| compound | space group | functional | density of states within about 0.4 eV of the Fermi level [states/eV per atom] |
|---|---|---|---|
| CaMg₂Tl₄Al₂ | C2/m, monoclinic | r²SCAN | 0.362 |